Simulation summary

A (010) slab of CaN3Ti2 in Immm, No. 71 (slab thickness = 6.2 Å) was studied in DFT (r2SCAN), where its WF equals 2.60 eV.
Within PET-OMat-S (machine-learned potential), a neutral In vacancy defect (site 1 of 2) in ordered In0.625Ga0.375Te in I4/mmm, No. 139 (32 atoms per supercell, pure elements as reference) is found to have an E_f of 0.64 eV.